Relaxed structures from a DFT study of the reaction Si2H6(g) → SiH3* + SiH3* (dissociative adsorption; SiH3 goes to the Si atom and SiH3 to the C atom) at two bonded surface atoms (bare Si and bare C) on otherwise H-covered 4H-SiC(11-20)

They can include metastable forms, forms that only their symmetry keeps from distorting, and reference structures, such as a clean host or a free molecule. Many lattices were held, and may come from another functional. Learned potentials proposed many of the starting structures, and made any amorphous part.

A slab (40 C, 36 H and 42 Si atoms), relaxed in r2SCAN+rVV10 with the first 32 atoms held:
118
Lattice="10.6518 0 0 0 10.0684 0 0 0 25" pbc="T T F"
H 0.185 2.021 6
H 5.511 2.021 6
H 3.736 4.538 6
H 9.062 4.538 6
H 1.59 7.055 6
H 6.916 7.055 6
H 3.365 9.572 6
H 8.691 9.572 6
H 3.172 2.25 6.335
H 8.498 2.25 6.335
H 1.397 4.767 6.335
H 6.723 4.767 6.335
H 3.929 7.284 6.335
H 9.255 7.284 6.335
H 0.379 9.801 6.335
H 5.704 9.801 6.335
Si 2.663 0 7.217
Si 7.989 0 7.217
C 2.663 1.89 7.217
C 7.989 1.89 7.217
Si 0.888 2.517 7.217
Si 6.213 2.517 7.217
C 0.888 4.407 7.217
C 6.213 4.407 7.217
Si 4.438 5.034 7.217
Si 9.764 5.034 7.217
C 4.438 6.924 7.217
C 9.764 6.924 7.217
Si 0.888 7.551 7.217
Si 6.213 7.551 7.217
C 0.888 9.441 7.217
C 6.213 9.441 7.217
Si 5.318 0.005 8.738
Si 10.641 0.005 8.737
C 5.324 1.895 8.741
C 10.65 1.896 8.743
Si 3.555 2.517 8.738
Si 8.879 2.522 8.739
C 3.551 4.4 8.747
C 8.882 4.403 8.743
Si 1.78 5.039 8.74
Si 7.112 5.038 8.738
C 1.776 6.93 8.744
C 7.102 6.929 8.742
Si 3.546 7.556 8.737
Si 8.871 7.556 8.739
C 3.546 9.437 8.745
C 8.872 9.437 8.745
Si 2.654 0.003 10.276
Si 7.982 0.005 10.278
C 2.66 1.895 10.272
C 7.989 1.897 10.273
Si 0.887 2.521 10.278
Si 6.216 2.526 10.276
C 0.889 4.408 10.275
C 6.231 4.412 10.268
Si 4.46 5.037 10.261
Si 9.763 5.037 10.28
C 4.438 6.929 10.274
C 9.762 6.93 10.275
Si 0.88 7.556 10.276
Si 6.216 7.555 10.28
C 0.88 9.441 10.273
C 6.208 9.44 10.271
Si 5.319 0.01 11.804
Si 10.639 0.004 11.809
C 5.324 1.889 11.805
C 10.646 1.893 11.815
Si 3.562 2.508 11.803
Si 8.875 2.527 11.812
C 3.532 4.397 11.823
C 8.883 4.404 11.817
Si 1.769 5.043 11.812
C 1.775 6.929 11.815
C 7.104 6.93 11.815
Si 3.538 7.564 11.8
Si 8.869 7.558 11.811
C 3.547 9.439 11.814
C 8.871 9.441 11.817
Si 7.108 5.032 11.855
Si 4.627 5.087 13.139
Si 2.652 0.01 13.334
Si 7.972 0.026 13.336
C 2.642 1.883 13.31
C 7.961 1.893 13.317
Si 0.89 2.526 13.333
Si 6.222 2.586 13.322
C 0.86 4.389 13.314
C 6.223 4.402 13.327
Si 9.756 5.043 13.35
C 4.464 6.913 13.309
C 9.779 6.919 13.321
Si 0.875 7.56 13.335
Si 6.231 7.567 13.345
C 0.907 9.421 13.311
C 6.229 9.428 13.305
H 3.161 2.234 14.21
H 8.471 2.27 14.213
H 1.367 4.744 14.224
H 3.939 7.223 14.221
H 9.266 7.292 14.218
H 0.391 9.769 14.217
H 5.716 9.782 14.212
H 5.489 2.08 14.534
H 0.21 2.058 14.578
H 3.731 4.481 14.625
H 9.098 4.573 14.598
H 1.573 7.092 14.573
H 6.911 7.141 14.594
H 3.337 9.613 14.577
H 8.655 9.625 14.577
H 7.067 3.26 16.139
Si 4.052 4.399 16.127
H 6.947 5.726 16.292
H 3.328 3.168 16.535
Si 6.327 4.434 16.641
H 3.322 5.581 16.653
H 6.275 4.335 18.132

A slab (40 C, 36 H and 42 Si atoms), relaxed in r2SCAN+rVV10 with the first 32 atoms held:
118
Lattice="10.6518 0 0 0 10.0684 0 0 0 25" pbc="T T F"
H 0.185 2.021 6
H 5.511 2.021 6
H 3.736 4.538 6
H 9.062 4.538 6
H 1.59 7.055 6
H 6.916 7.055 6
H 3.365 9.572 6
H 8.691 9.572 6
H 3.172 2.25 6.335
H 8.498 2.25 6.335
H 1.397 4.767 6.335
H 6.723 4.767 6.335
H 3.929 7.284 6.335
H 9.255 7.284 6.335
H 0.379 9.801 6.335
H 5.704 9.801 6.335
Si 2.663 0 7.217
Si 7.989 0 7.217
C 2.663 1.89 7.217
C 7.989 1.89 7.217
Si 0.888 2.517 7.217
Si 6.213 2.517 7.217
C 0.888 4.407 7.217
C 6.213 4.407 7.217
Si 4.438 5.034 7.217
Si 9.764 5.034 7.217
C 4.438 6.924 7.217
C 9.764 6.924 7.217
Si 0.888 7.551 7.217
Si 6.213 7.551 7.217
C 0.888 9.441 7.217
C 6.213 9.441 7.217
Si 5.318 0.005 8.739
Si 10.641 0.005 8.737
C 5.325 1.895 8.742
C 10.65 1.896 8.743
Si 3.556 2.518 8.738
Si 8.879 2.522 8.74
C 3.551 4.4 8.746
C 8.882 4.403 8.743
Si 1.78 5.039 8.739
Si 7.112 5.037 8.738
C 1.776 6.93 8.744
C 7.102 6.93 8.743
Si 3.546 7.557 8.736
Si 8.87 7.556 8.739
C 3.546 9.437 8.745
C 8.872 9.437 8.745
Si 2.655 0.004 10.275
Si 7.982 0.005 10.278
C 2.661 1.896 10.273
C 7.989 1.897 10.274
Si 0.888 2.521 10.277
Si 6.216 2.525 10.279
C 0.888 4.408 10.273
C 6.23 4.412 10.268
Si 4.46 5.036 10.261
Si 9.762 5.037 10.28
C 4.438 6.929 10.272
C 9.761 6.931 10.275
Si 0.879 7.556 10.275
Si 6.216 7.555 10.281
C 0.881 9.442 10.273
C 6.209 9.44 10.272
Si 5.321 0.009 11.807
Si 10.639 0.004 11.808
C 5.325 1.887 11.811
C 10.648 1.892 11.813
Si 3.564 2.509 11.805
Si 8.875 2.527 11.812
C 3.529 4.397 11.824
C 8.881 4.404 11.817
Si 1.768 5.043 11.808
C 1.775 6.929 11.814
C 7.104 6.931 11.819
Si 3.538 7.566 11.795
Si 8.869 7.558 11.811
C 3.547 9.44 11.812
C 8.872 9.441 11.817
Si 7.105 5.033 11.856
Si 4.629 5.094 13.131
Si 2.653 0.009 13.333
Si 7.974 0.027 13.337
C 2.643 1.884 13.313
C 7.964 1.894 13.316
Si 0.89 2.526 13.328
Si 6.225 2.587 13.333
C 0.858 4.389 13.308
C 6.215 4.4 13.319
C 4.463 6.919 13.299
C 9.78 6.919 13.321
Si 0.875 7.559 13.333
C 0.909 9.42 13.312
C 6.231 9.426 13.309
Si 9.753 5.043 13.35
Si 6.231 7.564 13.352
H 3.17 2.232 14.211
H 8.472 2.27 14.215
H 1.365 4.75 14.215
H 3.939 7.224 14.213
H 9.266 7.294 14.216
H 0.392 9.769 14.218
H 5.719 9.784 14.215
H 0.206 2.057 14.572
H 5.515 2.077 14.555
H 3.671 4.475 14.649
H 9.102 4.573 14.601
H 1.575 7.087 14.573
H 6.893 7.125 14.609
H 3.34 9.611 14.575
H 8.659 9.625 14.577
Si 3.881 4.548 16.162
H 5.173 3.888 16.439
H 3.941 5.996 16.463
H 0.779 4.094 16.643
H 2.069 2.038 16.79
Si 2.037 3.48 17.13
H 2.132 3.643 18.603

A slab (40 C, 36 H and 42 Si atoms), relaxed in r2SCAN+rVV10 with the first 32 atoms held:
118
Lattice="10.6518 0 0 0 10.0684 0 0 0 25" pbc="T T F"
H 0.185 2.021 6
H 5.511 2.021 6
H 3.736 4.538 6
H 9.062 4.538 6
H 1.59 7.055 6
H 6.916 7.055 6
H 3.365 9.572 6
H 8.691 9.572 6
H 3.172 2.25 6.335
H 8.498 2.25 6.335
H 1.397 4.767 6.335
H 6.723 4.767 6.335
H 3.929 7.284 6.335
H 9.255 7.284 6.335
H 0.379 9.801 6.335
H 5.704 9.801 6.335
Si 2.663 0 7.217
Si 7.989 0 7.217
C 2.663 1.89 7.217
C 7.989 1.89 7.217
Si 0.888 2.517 7.217
Si 6.213 2.517 7.217
C 0.888 4.407 7.217
C 6.213 4.407 7.217
Si 4.438 5.034 7.217
Si 9.764 5.034 7.217
C 4.438 6.924 7.217
C 9.764 6.924 7.217
Si 0.888 7.551 7.217
Si 6.213 7.551 7.217
C 0.888 9.441 7.217
C 6.213 9.441 7.217
Si 5.316 0.006 8.736
Si 10.641 0.003 8.736
C 5.325 1.898 8.743
C 10.65 1.894 8.741
Si 3.555 2.523 8.738
Si 8.881 2.52 8.736
C 8.879 4.401 8.74
Si 1.787 5.038 8.733
Si 7.11 5.039 8.749
C 1.776 6.929 8.741
C 7.101 6.93 8.744
Si 3.546 7.555 8.738
Si 8.871 7.555 8.739
C 3.546 9.437 8.743
C 8.871 9.435 8.744
C 3.559 4.404 8.752
Si 2.655 0.003 10.274
Si 7.981 -0.001 10.276
C 2.665 1.897 10.273
C 7.988 1.891 10.269
Si 0.891 2.518 10.273
Si 6.219 2.525 10.277
C 0.894 4.405 10.26
C 6.223 4.41 10.302
Si 4.452 5.037 10.293
Si 9.767 5.036 10.269
C 4.437 6.928 10.273
C 9.76 6.928 10.275
Si 0.882 7.554 10.273
Si 6.208 7.554 10.276
C 0.88 9.44 10.27
C 6.206 9.443 10.271
Si 5.311 0.018 11.798
C 5.325 1.908 11.808
C 10.648 1.887 11.809
Si 3.557 2.525 11.808
Si 8.879 2.518 11.8
C 3.567 4.406 11.838
C 8.868 4.398 11.797
Si 1.799 5.039 11.783
C 1.776 6.926 11.803
C 7.096 6.929 11.818
Si 8.868 7.549 11.815
Si 3.542 7.555 11.803
C 3.547 9.437 11.806
C 8.871 9.432 11.815
Si 10.64 10.066 11.806
Si 7.105 5.042 11.859
C 0.881 4.384 13.247
Si 2.649 -0.001 13.328
Si 7.972 0.016 13.331
C 2.645 1.868 13.303
C 7.97 1.887 13.308
Si 0.901 2.527 13.323
Si 6.221 2.529 13.339
Si 9.8 5.012 13.29
C 4.442 6.927 13.321
C 9.777 6.887 13.321
Si 0.877 7.542 13.331
Si 6.184 7.592 13.312
C 0.904 9.406 13.307
C 6.221 9.446 13.293
C 6.225 4.417 13.432
Si 4.423 5.043 13.41
H 3.156 2.201 14.215
H 8.487 2.248 14.207
H 1.34 4.76 14.165
H 9.268 7.242 14.228
H 3.947 7.334 14.213
H 0.394 9.756 14.217
H 5.711 9.785 14.206
H 5.511 2.018 14.544
H 9.228 4.4 14.51
H 0.212 2.084 14.57
H 1.575 7.069 14.564
H 6.872 7.195 14.559
H 3.336 9.609 14.569
H 8.646 9.614 14.575
Si 6.823 4.815 15.199
H 7.971 5.701 15.43
H 2.181 3.805 15.628
Si 3.515 4.457 15.573
H 7.102 3.531 15.899
H 5.713 5.497 15.915
H 4.412 3.502 16.273
H 3.399 5.7 16.38

A slab (40 C, 36 H and 42 Si atoms), relaxed in r2SCAN+rVV10 with the first 32 atoms held:
118
Lattice="10.6518 0 0 0 10.0684 0 0 0 25" pbc="T T F"
H 0.185 2.021 6
H 5.511 2.021 6
H 3.736 4.538 6
H 9.062 4.538 6
H 1.59 7.055 6
H 6.916 7.055 6
H 3.365 9.572 6
H 8.691 9.572 6
H 3.172 2.25 6.335
H 8.498 2.25 6.335
H 1.397 4.767 6.335
H 6.723 4.767 6.335
H 3.929 7.284 6.335
H 9.255 7.284 6.335
H 0.379 9.801 6.335
H 5.704 9.801 6.335
Si 2.663 0 7.217
Si 7.989 0 7.217
C 2.663 1.89 7.217
C 7.989 1.89 7.217
Si 0.888 2.517 7.217
Si 6.213 2.517 7.217
C 0.888 4.407 7.217
C 6.213 4.407 7.217
Si 4.438 5.034 7.217
Si 9.764 5.034 7.217
C 4.438 6.924 7.217
C 9.764 6.924 7.217
Si 0.888 7.551 7.217
Si 6.213 7.551 7.217
C 0.888 9.441 7.217
C 6.213 9.441 7.217
Si 5.318 0.005 8.738
Si 10.641 0.005 8.737
C 5.324 1.895 8.741
C 10.65 1.896 8.743
Si 3.555 2.518 8.738
Si 8.879 2.522 8.739
C 3.551 4.4 8.747
C 8.882 4.403 8.744
Si 1.78 5.039 8.74
Si 7.112 5.038 8.738
C 1.776 6.93 8.744
C 7.102 6.93 8.742
Si 3.546 7.556 8.737
Si 8.871 7.556 8.739
C 3.546 9.437 8.745
C 8.872 9.437 8.745
Si 2.654 0.003 10.275
Si 7.982 0.005 10.278
C 2.661 1.895 10.273
C 7.989 1.897 10.274
Si 0.887 2.521 10.278
Si 6.216 2.526 10.276
C 0.889 4.408 10.275
C 6.231 4.412 10.269
Si 4.46 5.036 10.261
Si 9.763 5.037 10.281
C 4.438 6.928 10.274
C 9.761 6.931 10.275
Si 0.88 7.556 10.276
Si 6.216 7.555 10.279
C 0.88 9.442 10.273
C 6.208 9.44 10.271
Si 5.319 0.01 11.804
Si 10.638 0.004 11.808
C 5.324 1.889 11.806
C 10.646 1.893 11.815
Si 3.563 2.509 11.803
Si 8.875 2.527 11.812
C 3.532 4.398 11.823
C 8.883 4.404 11.817
Si 1.769 5.044 11.812
C 1.775 6.929 11.815
C 7.104 6.93 11.815
Si 3.538 7.564 11.8
Si 8.869 7.558 11.811
C 3.547 9.438 11.813
C 8.871 9.441 11.817
Si 7.108 5.032 11.855
Si 4.627 5.087 13.138
Si 2.651 0.01 13.333
Si 7.972 0.026 13.336
C 2.642 1.883 13.309
C 7.961 1.893 13.318
Si 0.89 2.526 13.333
Si 6.222 2.586 13.324
C 0.861 4.389 13.313
C 6.223 4.402 13.328
Si 9.756 5.044 13.35
C 4.464 6.913 13.309
C 9.778 6.919 13.321
Si 0.875 7.56 13.334
Si 6.231 7.568 13.345
C 0.907 9.421 13.31
C 6.229 9.429 13.305
H 3.161 2.231 14.21
H 8.472 2.27 14.214
H 1.368 4.744 14.224
H 3.938 7.222 14.222
H 9.266 7.293 14.218
H 0.392 9.77 14.217
H 5.716 9.783 14.212
H 5.49 2.08 14.537
H 0.212 2.058 14.579
H 3.726 4.477 14.631
H 9.098 4.574 14.599
H 1.573 7.092 14.573
H 6.912 7.142 14.594
H 3.338 9.614 14.575
H 8.655 9.623 14.578
Si 4.038 4.389 16.134
H 7.062 3.28 16.15
H 6.919 5.744 16.294
H 3.331 3.145 16.535
Si 6.313 4.448 16.651
H 3.292 5.557 16.667
H 6.267 4.355 18.143

A slab (40 C, 36 H and 42 Si atoms), relaxed in r2SCAN+rVV10 with the first 32 atoms held:
118
Lattice="10.6518 0 0 0 10.0684 0 0 0 25" pbc="T T F"
H 0.185 2.021 6
H 5.511 2.021 6
H 3.736 4.538 6
H 9.062 4.538 6
H 1.59 7.055 6
H 6.916 7.055 6
H 3.365 9.572 6
H 8.691 9.572 6
H 3.172 2.25 6.335
H 8.498 2.25 6.335
H 1.397 4.767 6.335
H 6.723 4.767 6.335
H 3.929 7.284 6.335
H 9.255 7.284 6.335
H 0.379 9.801 6.335
H 5.704 9.801 6.335
Si 2.663 0 7.217
Si 7.989 0 7.217
C 2.663 1.89 7.217
C 7.989 1.89 7.217
Si 0.888 2.517 7.217
Si 6.213 2.517 7.217
C 0.888 4.407 7.217
C 6.213 4.407 7.217
Si 4.438 5.034 7.217
Si 9.764 5.034 7.217
C 4.438 6.924 7.217
C 9.764 6.924 7.217
Si 0.888 7.551 7.217
Si 6.213 7.551 7.217
C 0.888 9.441 7.217
C 6.213 9.441 7.217
Si 5.318 0.005 8.738
Si 10.641 0.005 8.737
C 5.324 1.895 8.741
C 10.65 1.896 8.743
Si 3.555 2.518 8.738
Si 8.879 2.522 8.739
C 3.551 4.4 8.747
C 8.882 4.403 8.743
Si 1.781 5.039 8.74
Si 7.113 5.038 8.737
C 1.776 6.93 8.744
C 7.102 6.93 8.742
Si 3.546 7.557 8.737
Si 8.871 7.556 8.739
C 3.546 9.437 8.745
C 8.872 9.437 8.745
Si 2.654 0.003 10.275
Si 7.982 0.005 10.278
C 2.66 1.896 10.273
C 7.989 1.897 10.273
Si 0.887 2.521 10.278
Si 6.216 2.526 10.276
C 0.889 4.408 10.275
C 6.231 4.413 10.268
Si 4.46 5.037 10.261
Si 9.764 5.037 10.28
C 4.438 6.929 10.274
C 9.762 6.931 10.275
Si 0.88 7.556 10.275
Si 6.216 7.555 10.279
C 0.88 9.442 10.273
C 6.208 9.44 10.27
Si 5.319 0.01 11.803
Si 10.639 0.005 11.809
C 5.324 1.889 11.805
C 10.646 1.893 11.815
Si 3.563 2.509 11.804
Si 8.875 2.527 11.812
C 3.532 4.398 11.824
C 8.883 4.404 11.817
Si 1.769 5.044 11.812
C 1.775 6.929 11.815
C 7.104 6.931 11.815
Si 3.538 7.564 11.799
Si 8.869 7.558 11.811
C 3.547 9.439 11.813
C 8.871 9.441 11.817
Si 7.109 5.032 11.855
Si 4.627 5.087 13.139
Si 2.652 0.011 13.334
Si 7.972 0.026 13.336
C 2.642 1.884 13.311
C 7.96 1.893 13.316
Si 0.89 2.526 13.333
Si 6.222 2.586 13.322
C 0.861 4.389 13.314
C 6.224 4.402 13.327
Si 9.756 5.044 13.35
C 4.464 6.914 13.308
C 9.779 6.919 13.321
Si 0.875 7.56 13.334
Si 6.231 7.568 13.345
C 0.908 9.421 13.311
C 6.229 9.429 13.305
H 3.161 2.235 14.212
H 8.471 2.27 14.213
H 1.368 4.744 14.224
H 3.938 7.223 14.22
H 9.267 7.292 14.218
H 0.391 9.77 14.218
H 5.716 9.783 14.212
H 5.488 2.08 14.533
H 0.209 2.058 14.578
H 3.737 4.477 14.63
H 9.098 4.573 14.598
H 1.574 7.093 14.573
H 6.91 7.142 14.594
H 3.337 9.613 14.576
H 8.654 9.624 14.578
H 7.069 3.244 16.127
Si 4.074 4.434 16.13
H 6.994 5.714 16.267
H 3.328 3.231 16.582
Si 6.354 4.435 16.625
H 3.376 5.647 16.63
H 6.309 4.344 18.118

A slab (40 C, 36 H and 42 Si atoms), relaxed in r2SCAN+rVV10 with the first 32 atoms held:
118
Lattice="10.6518 0 0 0 10.0684 0 0 0 25" pbc="T T F"
H 0.185 2.021 6
H 5.511 2.021 6
H 3.736 4.538 6
H 9.062 4.538 6
H 1.59 7.055 6
H 6.916 7.055 6
H 3.365 9.572 6
H 8.691 9.572 6
H 3.172 2.25 6.335
H 8.498 2.25 6.335
H 1.397 4.767 6.335
H 6.723 4.767 6.335
H 3.929 7.284 6.335
H 9.255 7.284 6.335
H 0.379 9.801 6.335
H 5.704 9.801 6.335
Si 2.663 0 7.217
Si 7.989 0 7.217
C 2.663 1.89 7.217
C 7.989 1.89 7.217
Si 0.888 2.517 7.217
Si 6.213 2.517 7.217
C 0.888 4.407 7.217
C 6.213 4.407 7.217
Si 4.438 5.034 7.217
Si 9.764 5.034 7.217
C 4.438 6.924 7.217
C 9.764 6.924 7.217
Si 0.888 7.551 7.217
Si 6.213 7.551 7.217
C 0.888 9.441 7.217
C 6.213 9.441 7.217
Si 5.318 0.005 8.738
Si 10.641 0.005 8.737
C 5.324 1.895 8.74
C 10.65 1.896 8.743
Si 3.555 2.518 8.738
Si 8.879 2.523 8.739
C 3.551 4.4 8.747
C 8.882 4.403 8.744
Si 1.781 5.039 8.74
Si 7.113 5.038 8.737
C 1.776 6.93 8.744
C 7.103 6.93 8.742
Si 3.546 7.557 8.737
Si 8.871 7.556 8.739
C 3.546 9.437 8.745
C 8.872 9.437 8.745
Si 2.654 0.003 10.275
Si 7.982 0.005 10.278
C 2.66 1.895 10.273
C 7.989 1.897 10.273
Si 0.887 2.521 10.278
Si 6.216 2.526 10.275
C 0.889 4.408 10.275
C 6.231 4.413 10.268
Si 4.46 5.037 10.262
Si 9.764 5.037 10.28
C 4.438 6.929 10.274
C 9.762 6.931 10.275
Si 0.88 7.556 10.275
Si 6.216 7.555 10.279
C 0.88 9.442 10.273
C 6.208 9.44 10.27
Si 5.319 0.01 11.803
Si 10.639 0.005 11.808
C 5.324 1.889 11.804
C 10.646 1.893 11.815
Si 3.563 2.509 11.804
Si 8.875 2.527 11.812
C 3.533 4.398 11.824
C 8.883 4.404 11.817
Si 1.769 5.044 11.812
C 1.775 6.929 11.814
C 7.104 6.931 11.815
Si 3.538 7.564 11.799
Si 8.869 7.558 11.811
C 3.547 9.439 11.813
C 8.871 9.441 11.816
Si 7.109 5.032 11.855
Si 4.628 5.087 13.138
Si 2.652 0.011 13.334
Si 7.972 0.026 13.336
C 2.642 1.884 13.311
C 7.96 1.893 13.316
Si 0.89 2.526 13.333
Si 6.222 2.586 13.322
C 0.861 4.389 13.313
C 6.225 4.402 13.328
Si 9.756 5.044 13.35
C 4.465 6.914 13.307
C 9.779 6.919 13.321
Si 0.875 7.56 13.334
Si 6.231 7.568 13.345
C 0.908 9.421 13.31
C 6.229 9.429 13.305
H 3.16 2.235 14.212
H 8.471 2.27 14.212
H 1.368 4.744 14.224
H 3.938 7.223 14.219
H 9.267 7.293 14.218
H 0.392 9.77 14.217
H 5.716 9.783 14.211
H 5.487 2.079 14.532
H 0.21 2.058 14.578
H 3.739 4.474 14.629
H 9.098 4.573 14.598
H 1.573 7.093 14.572
H 6.908 7.141 14.595
H 3.337 9.613 14.575
H 8.654 9.623 14.577
H 7.05 3.221 16.128
Si 4.081 4.477 16.129
H 7.033 5.691 16.261
H 3.304 3.311 16.625
Si 6.361 4.429 16.622
H 3.417 5.724 16.59
H 6.314 4.343 18.115
